Computed values

With RPBE//rev-vdW-DF2, we obtain for O-precovered Rh(111) (7.6 O per nm²) with adsorbed RhH(PF₃)₄ (1.57 nm² of surface per periodic cell) (remark: the same calculation in rev-vdW-DF2 missed its lab check on clean surfaces; an adsorbed state may be short-lived; it may split as it lands; the layer has a lower arrangement that the search missed; the search may have missed a lower arrangement of the layer) an adsorption energy (negative if bound) of 0.35 eV.
With r²SCAN, we obtain for Si₃N₄ (trisilicon tetranitride) [No. 159] (α-Si₃N₄-type, uniaxial-stress tension in the [21̄1̄0] direction, remaining stresses relaxed) a transverse strain (along [01-10], at 1% tensile strain) of -0.3 %, a transverse strain (along [01-10], at 2.5% tensile strain) of -0.7 %, a transverse strain (along [01-10], at 5% tensile strain) of -1.5 %, a transverse strain (along [01-10], at 7.5% tensile strain) of -2.2 %, a transverse strain (along [01-10], at 10% tensile strain) of -3.0 % and a transverse strain (along [01-10], at 12.5% tensile strain) of -3.7 %.
Calculations on an N atom (in C2H6NSb; bonded to 2 C and Sb) of the adsorbed product of the step O-H* + O-Sb(NMe2)2* → (O)2Sb(NMe2)* + HNMe2 (earlier: Sb(NMe2)3 binds at O-H and loses NMe2 as HNMe2) on amorphous SiO₂ with 4.1 OH groups/nm² (areal coverage of 0.69 per square nanometer) with r2SCAN ΔSCF on r2SCAN+rVV10 geometries (remark: not checked against measurements; one small patch, and a learned potential made the glass; the surface is metastable, as it has a lower form; the product may have lower forms; less sure, as electrons probably drifted into a level that the hole pulls down) yield a core-level N 1s binding-energy shift (relative to N bonded to 2 C and Sb in gaseous Sb(NMe2)3) of 0.55 eV and a final-state (screening) part of the N 1s shift (relative to N bonded to 2 C and Sb in gaseous Sb(NMe2)3) of -0.44 eV.
With harmonic transition-state theory on rev-vdW-DF2, we obtain for the reaction Al(EtCp)Cl* → AlCl* + (EtCp)* on Al/Ru-terminated RuAl(110) (remark: this method missed its lab check on barriers; an adsorbate's ring lies on the surface, and has nearly left its metal) a log10 of the forward rate constant in s⁻¹ (200 °C) of 11.7, a log10 of the forward rate constant in s⁻¹ (300 °C) of 11.9 and a log10 of the forward rate constant in s⁻¹ (400 °C) of 12.1.
Calculations on the reaction MoCp2Cl2* → Mo(cyclo[CCHCHCHCH])CpCl2* + H* on Mo(110) precovered with 5.7 CH3 per nm² (1.75 nm² cell) with rev-vdW-DF2 (remark: this method missed its lab check on clean surfaces' barriers; any barrier to entering the layer is left out) yield an energy of the transition state relative to the gas-phase reactant of -0.84 eV.
Calculations on C trapped at a vacancy of Nb in NbSi₂ (niobium disilicide) [No. 180] (C neighboring 4 Si, incl. Nb vacancy formation, μ_C from CH₄ with H₂ as product, μ_Nb from pure Nb) with r2SCAN+rVV10 on rescaled r2SCAN geometries (remark: not checked against measurements) yield a solution energy (without zero-point energy) of 7.02 eV and a solution energy (with zero-point energy from r2SCAN) of 6.44 eV.
Calculations on the point defect Crᵢ in ordered In₀.₂₅Al₀.₇₅As [No. 215] (chemically ordered alloy) with r²SCAN yield a distance from the Cr atom to its nearest neighbour, As (charge +2) of 2.54 Å.
Calculations on the reaction SiH3(g) + H* → SiH4(g) (abstraction by a radical) at a surface Si atom on H-covered 3C-SiC(001) 2×1 surface (cell cross-section 1.52 nm² parallel to the surface) with r2SCAN+rVV10 (remark: not checked against measurements) yield an adsorption energy before reaction (negative if bound) of -0.25 eV, a reaction energy (from the separated reactants to the separated products) of -0.27 eV, a reaction energy (from the separated reactants to the adsorbed products, before desorption) of -0.39 eV and a desorption energy of the gaseous product of 0.12 eV.
Calculations on Nb on Hf's site next to interstitial H in monoclinic HfO2 [P21/c] (net spin 0 μB at charge +2 and 1 μB at charge +1, in a metastable form at charge +1) with DD-r2SCAN (remark: the pair isn't bound at some charges; the host also self-traps holes; such barriers missed their lab check, and real ones can be far lower) yield a Marcus capture barrier (hole capture at charge +1) of 2.29 eV.
Calculations on an O atom (bonded to 3 In and 1 Zn; 3.20 Å from the defect) at an O vacancy (charge 0; the missing O was bonded to 1 In and 3 Zn; nearest metals Zn at 1.7 Å, Zn at 1.7 Å, Zn at 1.7 Å, In at 2.5 Å and In at 3.4 Å) in amorphous indium-zinc oxide (1:5 In:Zn) with HSE06 on r2SCAN geometries (remark: such values missed their lab check; a learned potential made the glass) yield a quadrupole coupling C_Q of ¹⁷O of 3.18 MHz.
Calculations on a nearest-neighbor Ti_Hf–Si_Hf pair in zircon-type hafnium(IV) silicate (charge +1, spin 1/2, about C1 symmetry, nucleus: Ti with 7 O at 1.88 to 2.17 Å, part of the defect, 5.41 Å from the atom with the most spin) with r2SCAN on HSE06 geometries yield a net spin on the atom (in its Voronoi cell) of -0.001 electrons.
Calculations on a single Mo adatom on monolayer h-BN under 1.5% of biaxial tension with HSE06//r2SCAN+rVV10 (remark: the same calculation in r2SCAN+rVV10 missed its lab check on barriers; a barrier under about 0.01 eV isn't resolved) yield a hopping diffusion barrier in the easiest direction of 0.004 eV.
With HSE, we obtain for the point defect C_Al in alpha-aluminum(III) oxide [No. 167] (total spin moment of 1 μB in the -2 charge state and 2 μB in the -3 charge state) (remark: one charge is never the lowest (negative U); the spin is unsure) a transition level above valence band (-2/-3) of 5.94 eV and a transition level below conduction band (-2/-3) of 2.18 eV.
With PBEsol on r2SCAN geometries, we obtain for the recoil ejection of GeH from the surface of Ge(100)-2×1 fully covered by H-Ge-Ge-H dimers (whole-group recoil of GeH (3 Ge-Ge bonds to the surface, Ge depth 1.45 Å below the highest atom), polar angle 25° from the outward normal, random unblocked azimuth, 1.28 nm² cell, 0 K) (remark: the same calculation in r2SCAN missed its lab check on differences between elements' cohesive energies) a frozen-atom removal energy (to take neutral GeH far away with every atom frozen) of 5.84 eV.
Calculations on interstitial Si in zinc-blende ZnS [F-43m] with DD-RSH-CAM (remark: the guest may have taken a host atom's site; this charge state isn't settled) yield a distance from the Si atom to its nearest neighbour, S (charge +4) of 2.12 Å, a distance from the Si atom to its nearest neighbour, S (charge +2) of 2.18 Å and a distance from the Si atom to its nearest neighbour, S (charge -2) of 2.13 Å.
Calculations on gaseous SbEt2 (name: diethylantimony) with G0W0@ωB97X-D3(BJ)//ωB97X-D3(BJ) (remark: not checked against measurements) yield a binding energy of occupied level 1 (counted from the highest, with levels of like energy grouped) of 7.6 eV, a binding energy of occupied level 2 (counted from the highest, with levels of like energy grouped) of 8.8 eV, a binding energy of occupied level 3 (counted from the highest, with levels of like energy grouped) of 9.1 eV, a binding energy of occupied level 4 (counted from the highest, with levels of like energy grouped) of 10.1 eV, a binding energy of occupied level 5 (counted from the highest, with levels of like energy grouped) of 12.7 eV and a binding energy of occupied level 6 (counted from the highest, with levels of like energy grouped) of 13.1 eV.